{"compound": "Ni₃Sn₂Bi₂", "space_group": "Cm", "method": "MACE-MPA-0 (machine-learned potential)", "incompressibility [GPa]": 79}
{"compound": "CuNbO₃", "space_group": "R-3c", "method": "DFT (PBEsol)", "incompressibility [GPa]": 229}
{"compound": "Tc", "space_group": "Fm-3m", "measured": "Tc (hcp, P63/mmc): bulk modulus = 281 GPa (polycrystal, 298 K)", "method": "PW91", "incompressibility [GPa]": 294}
{"compound": "Cu3AgBr4", "space_group": "P-43m", "method": "DFT (PBEsol)", "incompressibility [GPa]": 49}
{"compound": "MgCoO₂", "space_group": "P3m1", "method": "DFT (PBE)", "remark": "not the ground state", "incompressibility [GPa]": 125}
{"compound": "RuCoNi2Al4", "space_group": "Pmmm", "method": "PET-OMat-S (machine-learned potential)", "incompressibility [GPa]": 171}
{"compound": "MgLa₂ZrO₆", "space_group": "P2₁/c", "method": "MACE-MPA-0 (machine-learned potential)", "incompressibility [GPa]": 135}
{"compound": "selenium", "space_group": "P3₁21", "measured": "Se (phase not stated): bulk modulus = 9.1 GPa (measurement temperature between 1 and 300 K)", "method": "DFT (PBE)", "remark": "doubtful: it relaxed to a cell whose proportions differ from the given one's by over 8%", "incompressibility [GPa]": 19}